Simulation summary

formula  symmetry  method  result
La5Ga2Bi  I4/mcm  DFT-r2SCAN  ρ 6.80 g/cm³; energy above the lowest-energy combination of other phases 4 meV/atom; E_coh per atom 4.16 eV atom⁻¹; DOS(EF) 0.71 per eV per atom
zinc-blende GeSi  F-43m  r2SCAN+rVV10  ρ 3.95 g/cm³; energy above the lowest-energy combination of other phases 13 meV/atom; E_coh per atom 4.43 eV atom⁻¹